First-principles data

At the HSE06 ΔSCF on r2SCAN+rVV10 geometries level, a Zn atom (in C2H5Zn; bonded to C, and to O of the surface) of the adsorbed product of the step O-SiMe3* + ZnEt2 → O-ZnEt* + SiMe3Et (earlier: SiMe3(NMe2) binds at O-H and loses NMe2 as HNMe2) on α-cristobalite SiO2(101) with 4.9 single silanols per nm² (coverage 0.61 per nm²) (remark: not checked against measurements; the product may have lower forms) shows a core-level Zn 2p3/2 binding-energy shift (relative to Zn bonded to 2 C in gaseous ZnEt2) of -0.20 eV.
According to LAK on r2SCAN geometries, a Zn atom (bonded to 4 O; 3.60 Å from the defect) at interstitial H (charge -1; as a hydroxyl; nearest metals In at 2.5 Å, In at 2.5 Å, In at 2.8 Å, Zn at 2.8 Å and In at 3.0 Å) in a-InGaZnO4 (cooling rate 270 K/ps) (remark: such values missed their lab check; a learned potential made the glass; metals trap two of the electrons, and in HSE06 such forms are almost never as stable as charge +1) has a C_Q(⁶⁷Zn) of 21.9 MHz.